Formula, Theory, Remark, Standard deviation across sites next to voids of the minimum single-jump diffusion barrier of N2 (q = 0) [eV]
molecular N2 at an interstitial site in a-InGaZnO4, DFT-HSE06, a learned potential made the glass; not checked against measurements; a lower hop is often missed; one hop doesn't show how mobile it is, 0.90
amorphous In-Ga-O (In:Ga = 2:1) containing one interstitial N2 molecule, DFT-HSE06, a learned potential made the glass; not checked against measurements; a lower hop is often missed; one hop doesn't show how mobile it is, 0.63